Calculated properties

GeF2O3S2 [P3121] by r²SCAN+D3(BJ) → mean electron mass 1.31 m_e
chalcopyrite CuAlSe2 [I-42d] by GLLB-SC → mean electron mass 0.16 m_e
ZnS [P63mc], +0.75% [1-100] uniaxial strain by DFT-r2SCAN → mean electron mass 0.19 m_e; vs measured: unstrained ZnS (phase not stated): electron mass = 0.27 m_e (300 K, zincblende and wurtzite not distinguished)
demicheleite-(I) (BiSI) [Pnma] by rev-vdW-DF2 → mean electron mass 0.33 m_e
Sc3Ga2Al3P8 [Cmm2], +1.6% biaxial strain in the (001) plane by DFT (LDA) → mean electron mass 0.32 m_e
Mg2ZnHgSSe3 [Pm], P = 4 GPa by DFT-PBEsol → mean electron mass 0.11 m_e
Bi2Si3O9 [P63/m], P = 8 GPa by DFT-PBEsol → mean electron mass 1.11 m_e
BaGe3Te4 [Pm], (100) plane strained biaxially by +1.5%, remaining dimensions unchanged by GLLB-SC → mean electron mass 0.34 m_e
LaYScAlO6 [R3], uniaxial [11-20] strain of -1.5%, laterally clamped by DFT-PBEsol (remark: doubtful) → mean electron mass 3.14 m_e
In2Si2O7 [C2/m], -1.5% biaxial strain in the (010) plane by DFT-r2SCAN → mean electron mass 0.38 m_e
K2LaNb5O15 [P4/mbm], -3.6% biaxial strain in the (001) plane, other dimensions held by DFT-PBEsol → mean electron mass 0.72 m_e
Al2PAs [R-3m] by DFT-r2SCAN → mean electron mass 0.22 m_e